Relaxed structures from a DFT study of CF2C(O)CC(CF)O adsorbed on Al/Cu-terminated η2-CuAl(001) (axes b < c < a)

They can include metastable forms and reference structures, such as a clean host or a free molecule. Learned potentials proposed many of the starting structures, and made any amorphous part.

A slab (Al72C5Cu66F3O2), relaxed in rev-vdW-DF2 with the first 96 atoms held:
148
Lattice="12.7364 0 0 -3.9308 11.6078 0 0 0 27.5" pbc="T T F"
Al 2.988 1.012 6
Al 9.356 1.012 6
Cu 0.957 2.48 6.026
Cu 7.325 2.48 6.026
Al 1.677 4.881 6
Al 8.045 4.881 6
Cu -0.354 6.35 6.026
Cu 6.015 6.35 6.026
Al 0.367 8.75 6
Al 6.735 8.75 6
Cu -1.664 10.219 6.026
Cu 4.704 10.219 6.026
Al 0.236 0.08 6.053
Al 6.604 0.08 6.053
Al -1.074 3.949 6.053
Al 5.294 3.949 6.053
Al -2.385 7.819 6.053
Al 3.984 7.819 6.053
Cu 3.058 3.192 7.314
Cu 9.426 3.192 7.314
Cu 1.748 7.061 7.314
Cu 8.116 7.061 7.314
Cu 0.438 10.931 7.314
Cu 6.806 10.931 7.314
Cu 5.284 1.789 7.399
Cu 11.652 1.789 7.399
Cu 3.973 5.659 7.399
Cu 10.341 5.659 7.399
Cu 2.663 9.528 7.399
Cu 9.031 9.528 7.399
Al 0.909 2.464 8.638
Al 7.277 2.464 8.638
Al -0.401 6.334 8.638
Al 5.967 6.334 8.638
Al -1.711 10.203 8.638
Al 4.657 10.203 8.638
Al 3.487 1.181 8.86
Al 9.855 1.181 8.86
Al 2.177 5.05 8.86
Al 8.545 5.05 8.86
Al 0.866 8.919 8.86
Al 7.235 8.919 8.86
Al 4.754 3.767 9.083
Al 11.123 3.767 9.083
Al 3.444 7.636 9.083
Al 9.812 7.636 9.083
Al 2.134 11.505 9.083
Al 8.502 11.505 9.083
Cu 1.69 0.572 10.321
Cu 8.059 0.572 10.321
Cu 0.38 4.442 10.321
Cu 6.748 4.442 10.321
Cu -0.93 8.311 10.321
Cu 5.438 8.311 10.321
Cu 2.605 3.039 10.406
Cu 8.974 3.039 10.406
Cu 1.295 6.908 10.406
Cu 7.663 6.908 10.406
Cu -0.015 10.777 10.406
Cu 6.353 10.777 10.406
Al 3.986 1.35 11.72
Al 10.354 1.35 11.72
Al 0.37 2.282 11.668
Al 6.738 2.282 11.668
Cu 4.707 3.75 11.694
Cu 11.075 3.75 11.694
Al 2.676 5.219 11.72
Al 9.044 5.219 11.72
Al -0.941 6.151 11.668
Al 5.427 6.151 11.668
Cu 3.397 7.62 11.694
Cu 9.765 7.62 11.694
Al 1.366 9.088 11.72
Al 7.734 9.088 11.72
Al -2.251 10.02 11.668
Al 4.117 10.02 11.668
Cu 2.086 11.489 11.694
Cu 8.455 11.489 11.694
Cu 1.75 0.593 12.982
Cu 8.119 0.593 12.982
Cu 0.44 4.462 12.982
Cu 6.808 4.462 12.982
Cu -0.87 8.331 12.982
Cu 5.498 8.331 12.982
Cu 2.666 3.059 13.067
Cu 9.034 3.059 13.067
Cu 1.355 6.928 13.067
Cu 7.723 6.928 13.067
Cu 0.045 10.798 13.067
Cu 6.413 10.798 13.067
Al 4.659 3.734 14.305
Al 11.028 3.734 14.305
Al 3.349 7.604 14.305
Al 9.717 7.604 14.305
Al 2.039 11.473 14.305
Al 8.407 11.473 14.305
Al 7.225 2.443 14.538
Al 5.901 6.314 14.544
Al -1.781 10.161 14.539
Al 4.6 10.186 14.537
Al 0.905 2.448 14.609
Al -0.406 6.354 14.62
Al 3.472 1.134 14.732
Al 9.818 1.166 14.733
Al 2.145 5.039 14.746
Al 8.5 5.034 14.743
Al 0.8 8.945 14.767
Al 7.186 8.899 14.769
Cu 11.803 1.855 16.047
Cu -0.041 4.282 15.968
Cu 1.27 0.436 16.079
Cu 7.615 0.417 16.149
Cu 5.461 1.833 16.07
Cu 4.117 5.704 16.08
Cu 10.516 5.677 16.063
Cu 2.828 9.573 16.06
Cu 9.175 9.625 16.106
Cu 6.272 4.282 16.153
Cu -1.397 8.134 16.2
Cu 4.972 8.166 16.17
Al 2.633 7.347 17.134
Cu 3.379 1.088 17.229
Cu 9.739 1.163 17.217
Al 3.983 3.487 17.155
Cu 8.375 5.019 17.226
Al 9.079 7.384 17.156
Al 1.411 11.221 17.167
Al 7.763 2.635 17.274
Cu 1.983 4.918 17.261
Al 6.388 6.495 17.302
Cu 0.708 8.833 17.28
Cu 7.104 8.895 17.275
Al -1.3 10.347 17.314
Al 5.182 10.4 17.267
Al 10.448 3.568 17.478
Al 7.942 11.345 17.535
Al 1.37 2.498 17.637
Al -0.092 6.461 17.604
C 0.551 5.013 18.821
O 12.485 0.151 19.146
C -0.292 3.812 19.115
O 11.118 4.039 19.077
C 0.233 2.525 19.22
C 12.241 1.378 19.692
F 1.387 5.318 19.909
C 11.347 1.43 20.724
F 10.714 0.366 21.204
F 11.071 2.513 21.429

A slab (Al72C5Cu66F3O2), relaxed in rev-vdW-DF2 with the first 96 atoms held:
148
Lattice="12.7364 0 0 -3.9308 11.6078 0 0 0 27.5" pbc="T T F"
Al 2.988 1.012 6
Al 9.356 1.012 6
Cu 0.957 2.48 6.026
Cu 7.325 2.48 6.026
Al 1.677 4.881 6
Al 8.045 4.881 6
Cu -0.354 6.35 6.026
Cu 6.015 6.35 6.026
Al 0.367 8.75 6
Al 6.735 8.75 6
Cu -1.664 10.219 6.026
Cu 4.704 10.219 6.026
Al 0.236 0.08 6.053
Al 6.604 0.08 6.053
Al -1.074 3.949 6.053
Al 5.294 3.949 6.053
Al -2.385 7.819 6.053
Al 3.984 7.819 6.053
Cu 3.058 3.192 7.314
Cu 9.426 3.192 7.314
Cu 1.748 7.061 7.314
Cu 8.116 7.061 7.314
Cu 0.438 10.931 7.314
Cu 6.806 10.931 7.314
Cu 5.284 1.789 7.399
Cu 11.652 1.789 7.399
Cu 3.973 5.659 7.399
Cu 10.341 5.659 7.399
Cu 2.663 9.528 7.399
Cu 9.031 9.528 7.399
Al 0.909 2.464 8.638
Al 7.277 2.464 8.638
Al -0.401 6.334 8.638
Al 5.967 6.334 8.638
Al -1.711 10.203 8.638
Al 4.657 10.203 8.638
Al 3.487 1.181 8.86
Al 9.855 1.181 8.86
Al 2.177 5.05 8.86
Al 8.545 5.05 8.86
Al 0.866 8.919 8.86
Al 7.235 8.919 8.86
Al 4.754 3.767 9.083
Al 11.123 3.767 9.083
Al 3.444 7.636 9.083
Al 9.812 7.636 9.083
Al 2.134 11.505 9.083
Al 8.502 11.505 9.083
Cu 1.69 0.572 10.321
Cu 8.059 0.572 10.321
Cu 0.38 4.442 10.321
Cu 6.748 4.442 10.321
Cu -0.93 8.311 10.321
Cu 5.438 8.311 10.321
Cu 2.605 3.039 10.406
Cu 8.974 3.039 10.406
Cu 1.295 6.908 10.406
Cu 7.663 6.908 10.406
Cu -0.015 10.777 10.406
Cu 6.353 10.777 10.406
Al 3.986 1.35 11.72
Al 10.354 1.35 11.72
Al 0.37 2.282 11.668
Al 6.738 2.282 11.668
Cu 4.707 3.75 11.694
Cu 11.075 3.75 11.694
Al 2.676 5.219 11.72
Al 9.044 5.219 11.72
Al -0.941 6.151 11.668
Al 5.427 6.151 11.668
Cu 3.397 7.62 11.694
Cu 9.765 7.62 11.694
Al 1.366 9.088 11.72
Al 7.734 9.088 11.72
Al -2.251 10.02 11.668
Al 4.117 10.02 11.668
Cu 2.086 11.489 11.694
Cu 8.455 11.489 11.694
Cu 1.75 0.593 12.982
Cu 8.119 0.593 12.982
Cu 0.44 4.462 12.982
Cu 6.808 4.462 12.982
Cu -0.87 8.331 12.982
Cu 5.498 8.331 12.982
Cu 2.666 3.059 13.067
Cu 9.034 3.059 13.067
Cu 1.355 6.928 13.067
Cu 7.723 6.928 13.067
Cu 0.045 10.798 13.067
Cu 6.413 10.798 13.067
Al 4.659 3.734 14.305
Al 11.028 3.734 14.305
Al 3.349 7.604 14.305
Al 9.717 7.604 14.305
Al 2.039 11.473 14.305
Al 8.407 11.473 14.305
Al 0.819 2.438 14.534
Al -1.777 10.182 14.532
Al 4.595 10.155 14.538
Al 7.254 2.453 14.599
Al 8.535 5.048 14.626
Al -0.368 6.342 14.621
Al 5.944 6.354 14.618
Al 9.836 1.134 14.75
Al 2.18 4.997 14.707
Al 7.17 8.921 14.747
Al 3.434 1.169 14.762
Al 0.81 8.95 14.751
Cu 10.498 5.713 15.917
Cu 1.216 0.427 16.143
Cu 7.609 0.384 16.128
Cu 5.423 1.881 16.104
Cu -0.094 4.321 16.089
Cu 6.281 4.297 16.12
Cu 4.153 5.684 16.08
Cu -1.364 8.132 16.123
Cu 2.82 9.56 16.07
Cu 9.188 9.583 16.056
Cu 11.784 1.93 16.151
Cu 4.962 8.095 16.269
Cu 8.437 4.948 16.985
Cu 1.996 5.028 17.144
Al 1.387 11.26 17.146
Al 7.729 11.255 17.121
Cu 3.326 1.131 17.248
Al 1.382 2.655 17.238
Al 2.677 7.356 17.193
Cu 7.09 8.825 17.228
Cu 9.706 1.17 17.256
Cu 0.712 8.859 17.263
Al -1.297 10.329 17.295
Al 5.112 10.348 17.295
Al 9.157 7.483 17.399
Al 7.616 2.423 17.49
Al 4.08 3.581 17.496
Al -0.021 6.468 17.627
Al 6.444 6.465 17.711
Al 10.44 3.473 17.83
C 9.302 4.813 18.872
O 9.857 7.214 19.038
C 7.318 3.46 19.147
F 4.135 3.999 19.128
F -0.951 4.146 19.109
C 7.885 4.792 19.123
C -1.152 5.673 19.058
C 10.229 5.924 19.097
O 7.078 5.855 19.337
F 6.346 3.288 20.037

A slab (Al72C5Cu66F3O2), relaxed in rev-vdW-DF2 with the first 96 atoms held:
148
Lattice="12.7364 0 0 -3.9308 11.6078 0 0 0 27.5" pbc="T T F"
Al 2.988 1.012 6
Al 9.356 1.012 6
Cu 0.957 2.48 6.026
Cu 7.325 2.48 6.026
Al 1.677 4.881 6
Al 8.045 4.881 6
Cu -0.354 6.35 6.026
Cu 6.015 6.35 6.026
Al 0.367 8.75 6
Al 6.735 8.75 6
Cu -1.664 10.219 6.026
Cu 4.704 10.219 6.026
Al 0.236 0.08 6.053
Al 6.604 0.08 6.053
Al -1.074 3.949 6.053
Al 5.294 3.949 6.053
Al -2.385 7.819 6.053
Al 3.984 7.819 6.053
Cu 3.058 3.192 7.314
Cu 9.426 3.192 7.314
Cu 1.748 7.061 7.314
Cu 8.116 7.061 7.314
Cu 0.438 10.931 7.314
Cu 6.806 10.931 7.314
Cu 5.284 1.789 7.399
Cu 11.652 1.789 7.399
Cu 3.973 5.659 7.399
Cu 10.341 5.659 7.399
Cu 2.663 9.528 7.399
Cu 9.031 9.528 7.399
Al 0.909 2.464 8.638
Al 7.277 2.464 8.638
Al -0.401 6.334 8.638
Al 5.967 6.334 8.638
Al -1.711 10.203 8.638
Al 4.657 10.203 8.638
Al 3.487 1.181 8.86
Al 9.855 1.181 8.86
Al 2.177 5.05 8.86
Al 8.545 5.05 8.86
Al 0.866 8.919 8.86
Al 7.235 8.919 8.86
Al 4.754 3.767 9.083
Al 11.123 3.767 9.083
Al 3.444 7.636 9.083
Al 9.812 7.636 9.083
Al 2.134 11.505 9.083
Al 8.502 11.505 9.083
Cu 1.69 0.572 10.321
Cu 8.059 0.572 10.321
Cu 0.38 4.442 10.321
Cu 6.748 4.442 10.321
Cu -0.93 8.311 10.321
Cu 5.438 8.311 10.321
Cu 2.605 3.039 10.406
Cu 8.974 3.039 10.406
Cu 1.295 6.908 10.406
Cu 7.663 6.908 10.406
Cu -0.015 10.777 10.406
Cu 6.353 10.777 10.406
Al 3.986 1.35 11.72
Al 10.354 1.35 11.72
Al 0.37 2.282 11.668
Al 6.738 2.282 11.668
Cu 4.707 3.75 11.694
Cu 11.075 3.75 11.694
Al 2.676 5.219 11.72
Al 9.044 5.219 11.72
Al -0.941 6.151 11.668
Al 5.427 6.151 11.668
Cu 3.397 7.62 11.694
Cu 9.765 7.62 11.694
Al 1.366 9.088 11.72
Al 7.734 9.088 11.72
Al -2.251 10.02 11.668
Al 4.117 10.02 11.668
Cu 2.086 11.489 11.694
Cu 8.455 11.489 11.694
Cu 1.75 0.593 12.982
Cu 8.119 0.593 12.982
Cu 0.44 4.462 12.982
Cu 6.808 4.462 12.982
Cu -0.87 8.331 12.982
Cu 5.498 8.331 12.982
Cu 2.666 3.059 13.067
Cu 9.034 3.059 13.067
Cu 1.355 6.928 13.067
Cu 7.723 6.928 13.067
Cu 0.045 10.798 13.067
Cu 6.413 10.798 13.067
Al 4.659 3.734 14.305
Al 11.028 3.734 14.305
Al 3.349 7.604 14.305
Al 9.717 7.604 14.305
Al 2.039 11.473 14.305
Al 8.407 11.473 14.305
Al 7.209 2.447 14.534
Al -1.781 10.151 14.532
Al 4.591 10.177 14.524
Al 0.926 2.443 14.612
Al 5.902 6.313 14.551
Al -0.389 6.376 14.632
Al 3.47 1.123 14.742
Al 2.151 5.044 14.737
Al 8.485 5.026 14.728
Al 0.798 8.948 14.776
Al 7.182 8.9 14.76
Al 9.775 1.147 14.862
Cu -0.029 4.294 15.924
Cu 11.805 1.837 15.991
Cu 10.484 5.722 15.984
Cu 1.264 0.421 16.087
Cu 5.455 1.832 16.079
Cu 4.11 5.698 16.09
Cu 2.831 9.586 16.062
Cu 9.192 9.582 16.079
Cu 7.633 0.427 16.184
Cu 6.24 4.277 16.173
Cu -1.384 8.11 16.247
Cu 4.965 8.16 16.168
Al 2.64 7.351 17.126
Cu 3.367 1.082 17.247
Al 3.935 3.47 17.157
Al 10.406 3.575 17.248
Cu 8.351 5.022 17.198
Al 9.073 7.375 17.168
Al 1.419 11.233 17.182
Al 7.741 2.639 17.286
Cu 1.936 4.907 17.25
Al 6.367 6.487 17.318
Cu 0.726 8.847 17.295
Cu 7.096 8.873 17.261
Al -1.287 10.339 17.303
Al 5.188 10.399 17.255
Al 7.931 11.262 17.433
Cu 9.763 1.2 17.505
Al 1.333 2.431 17.695
Al -0.034 6.501 17.703
O 11.176 4.287 18.712
O 12.416 0.251 19.034
C 0.587 5.058 18.961
C -0.338 3.93 19.078
C 0.041 2.563 19.19
C 11.931 1.461 19.347
C 10.456 1.419 19.539
F 1.549 5.145 19.956
F 10.038 0.285 20.209
F 9.921 2.473 20.223

A slab (Al72C5Cu66F3O2), relaxed in rev-vdW-DF2 with the first 96 atoms held:
148
Lattice="12.7364 0 0 -3.9308 11.6078 0 0 0 27.5" pbc="T T F"
Al 2.988 1.012 6
Al 9.356 1.012 6
Cu 0.957 2.48 6.026
Cu 7.325 2.48 6.026
Al 1.677 4.881 6
Al 8.045 4.881 6
Cu -0.354 6.35 6.026
Cu 6.015 6.35 6.026
Al 0.367 8.75 6
Al 6.735 8.75 6
Cu -1.664 10.219 6.026
Cu 4.704 10.219 6.026
Al 0.236 0.08 6.053
Al 6.604 0.08 6.053
Al -1.074 3.949 6.053
Al 5.294 3.949 6.053
Al -2.385 7.819 6.053
Al 3.984 7.819 6.053
Cu 3.058 3.192 7.314
Cu 9.426 3.192 7.314
Cu 1.748 7.061 7.314
Cu 8.116 7.061 7.314
Cu 0.438 10.931 7.314
Cu 6.806 10.931 7.314
Cu 5.284 1.789 7.399
Cu 11.652 1.789 7.399
Cu 3.973 5.659 7.399
Cu 10.341 5.659 7.399
Cu 2.663 9.528 7.399
Cu 9.031 9.528 7.399
Al 0.909 2.464 8.638
Al 7.277 2.464 8.638
Al -0.401 6.334 8.638
Al 5.967 6.334 8.638
Al -1.711 10.203 8.638
Al 4.657 10.203 8.638
Al 3.487 1.181 8.86
Al 9.855 1.181 8.86
Al 2.177 5.05 8.86
Al 8.545 5.05 8.86
Al 0.866 8.919 8.86
Al 7.235 8.919 8.86
Al 4.754 3.767 9.083
Al 11.123 3.767 9.083
Al 3.444 7.636 9.083
Al 9.812 7.636 9.083
Al 2.134 11.505 9.083
Al 8.502 11.505 9.083
Cu 1.69 0.572 10.321
Cu 8.059 0.572 10.321
Cu 0.38 4.442 10.321
Cu 6.748 4.442 10.321
Cu -0.93 8.311 10.321
Cu 5.438 8.311 10.321
Cu 2.605 3.039 10.406
Cu 8.974 3.039 10.406
Cu 1.295 6.908 10.406
Cu 7.663 6.908 10.406
Cu -0.015 10.777 10.406
Cu 6.353 10.777 10.406
Al 3.986 1.35 11.72
Al 10.354 1.35 11.72
Al 0.37 2.282 11.668
Al 6.738 2.282 11.668
Cu 4.707 3.75 11.694
Cu 11.075 3.75 11.694
Al 2.676 5.219 11.72
Al 9.044 5.219 11.72
Al -0.941 6.151 11.668
Al 5.427 6.151 11.668
Cu 3.397 7.62 11.694
Cu 9.765 7.62 11.694
Al 1.366 9.088 11.72
Al 7.734 9.088 11.72
Al -2.251 10.02 11.668
Al 4.117 10.02 11.668
Cu 2.086 11.489 11.694
Cu 8.455 11.489 11.694
Cu 1.75 0.593 12.982
Cu 8.119 0.593 12.982
Cu 0.44 4.462 12.982
Cu 6.808 4.462 12.982
Cu -0.87 8.331 12.982
Cu 5.498 8.331 12.982
Cu 2.666 3.059 13.067
Cu 9.034 3.059 13.067
Cu 1.355 6.928 13.067
Cu 7.723 6.928 13.067
Cu 0.045 10.798 13.067
Cu 6.413 10.798 13.067
Al 4.659 3.734 14.305
Al 11.028 3.734 14.305
Al 3.349 7.604 14.305
Al 9.717 7.604 14.305
Al 2.039 11.473 14.305
Al 8.407 11.473 14.305
Al -0.45 6.34 14.517
Al 5.917 6.277 14.536
Al 0.9 2.45 14.596
Al 7.206 2.445 14.554
Al -1.78 10.202 14.558
Al 4.659 10.189 14.599
Al 3.439 1.134 14.72
Al 2.151 5.063 14.733
Al 7.224 8.864 14.714
Al 8.462 5 14.824
Al 0.806 8.915 14.768
Al 9.757 1.179 14.938
Cu 7.613 0.381 16.004
Cu 5.408 1.786 15.99
Cu 11.831 1.838 16.017
Cu 10.478 5.804 15.983
Cu -0.021 4.324 16.079
Cu 4.18 5.667 16.087
Cu 4.973 8.107 16.113
Cu 2.792 9.626 16.063
Cu 9.176 9.652 16.106
Cu 1.212 0.448 16.193
Cu -1.381 8.196 16.176
Cu 6.35 4.172 16.322
Cu 8.437 2.671 16.683
Al 9.029 7.452 17.141
Cu 3.333 1.135 17.208
Al 3.992 3.462 17.174
Cu 2.055 5.011 17.222
Al 2.734 7.409 17.156
Cu 7.042 8.955 17.175
C 10.334 2.045 17.307
Al 0.069 6.502 17.281
Al 6.418 6.5 17.296
Cu 0.742 8.916 17.294
Al -1.226 10.399 17.315
Cu 8.434 5.068 17.378
Al 7.755 11.329 17.385
Al 10.645 3.954 17.481
Al 4.948 10.162 17.459
Al 1.266 2.602 17.578
Al 1.498 11.337 17.579
C 10.059 1.328 18.511
O 10.871 0.358 18.895
C 6.502 0.597 19.018
O 4.374 10.752 19.017
C 8.756 1.544 19.077
F 0.525 2.52 19.092
Al 7.745 3.256 19.078
C 7.882 0.419 19.15
F 6.186 2.04 19.247
F 7.392 4.189 20.417
